Calculated properties

compound, space group, case, method, remark, result
CaBi2O4(010) surface, Fdd2, 14.9 Å slab, HISS+SOC, doubtful: it includes the strain energy of another functional's geometry, surface energy σ 0.29 J/m^2
Ti2Ag(100) surface, I4/mmm, 4.4 Å slab, LDA, -, work function 3.89 eV
Ir3Zn2(10-11) surface, R-3m, 9.4 Å slab, PBEsol, -, work function 4.99 eV
CdHgZn2S4, Pm, "gallium on the cadmium site, site fraction 1/4", HSE06, -, computed maximum gap around the Fermi energy 1.734 eV; computed HOMO-LUMO gap 0.000 eV
ordered Rb0.5Li0.5Cl, P4/nmm, -, HISS, -, computed maximum gap around the Fermi energy 6.803 eV; computed HOMO-LUMO gap 6.803 eV
Au3InBi, P3m1, -, r2SCAN, -, unit-cell parameter a 4.638 angstrom; c-axis length 6.231 angstrom; ρ 13.09 g/cm^3; mean nearest-neighbour distance 2.803 angstrom; mean separation ⟨d⟩ between bismuth and its 11 closest neighbors 3.245 angstrom
RbTlZn2Sb2, P-3m1, "(11-20) surface, 6.8 Å film", PBEsol, -, electron affinity 3.38 eV
RuBi2O6, C2/m, "Ge substituting for Bi (8-fold site), 1 in 8", PBEsol, -, substitution energy -0.19 eV
CsCdBr3, P63/mmc, "neutral Cd interstitial, 30-atom cell, from the pure elements", r2SCAN, -, energy of formation 1.73 eV
AlBAs2, P-4m2, "carbon on the boron site, site fraction 1/8", HISS, -, computed maximum gap around the Fermi energy 0.511 eV; computed HOMO-LUMO gap 0.000 eV
Pt3Ni4, Immm, -, MEAM (force field), -, isotropic shear modulus μ (Hill approximation) 82.68 GPa; Young's modulus E in the Hill approximation 220.9 GPa; Poisson's ratio (Hill) 0.336; longitudinal wave velocity of the polycrystalline aggregate 4.673 km/s; polycrystalline transverse sound velocity 2.323 km/s; Debye temperature Θ_D from the average sound velocity 332.7 K
BiTaO4, P-1, -, r2SCAN+rVV10, -, heat of formation -2.47 eV atom⁻¹